Calculated properties

1. the gas-phase reaction BMe2(OEt) → BMe2(OH) + C2H4: ωB97M(2)//PBE0-D3(BJ) (remark: not checked against measurements) activation enthalpy at 298 K (one step) 269.8 kJ/mol
2. low-density a-InGaZnO4 (ρ = 5.53 g/cm³), O atom (bonded to 4 In; 3.12 Å from the defect) at interstitial H (charge -1; as H on metal; nearest metals Zn at 1.7 Å, In at 1.9 Å, Zn at 3.0 Å, Ga at 3.3 Å and Ga at 3.5 Å): HSE06 on r2SCAN geometries (remark: such values missed their lab check; a learned potential made the glass; usually not the lowest form at this charge) quadrupole coupling C_Q of ¹⁷O 3.26 MHz
3. HCl* dissociation into Cl* and H* on O-covered Mo(110) (10.7 O atoms nm⁻²), 1.12 nm² cell: rev-vdW-DF2 (remark: not checked against measurements; an adsorbed state may be short-lived; the layer rearranges into a lower form than its reference; the layer has a lower arrangement that the search missed) reaction energy (each species adsorbed separately) -1.71 eV
4. a-SiO2 (4.1 OH/nm²), reaction O-H* + MoCp2H2 → O-MoH(C5H5)2* + H2 (MoCp2H2 = bis(cyclopentadienyl)dihydridomolybdenum) at a full inhibitor layer of (dimethylamino)trimethylsilane (bound by SiMe3(NMe2) + H* → SiC3H9* + C2H7N; 2.8 per nm²), less one molecule per cell,, 1.45 nm² cell: rev-vdW-DF2//r2SCAN+rVV10 (remark: not checked against measurements; a spectator ligand has slipped on or left its metal; one patch of a glass that a learned potential made; the slab has a lower form) transition-state energy (relative to the separated reactants) 1.80 eV, activation barrier (from the adsorbed state) 2.47 eV, shift of the transition-state energy by the inhibitor (inhibited less uninhibited surface, each at its best site) 1.59 eV